| Compound | System | Theory | Intensity-weighted mean harmonic frequency [1/cm] |
|---|---|---|---|
| Si(100)-(2×1), with one OH and one H on each dimer, and every OH on the same side of the row | band of the bend of OH bonded to Si (mixed with the motion of the slab's own bonds; 2 modes per cell) at the reacting site before the step O-H* + Hf(NEtMe)4 → O-Hf(NEtMe)3* + HNEtMe, 1.2 nm² cell | rev-vdW-DF2 | 889 |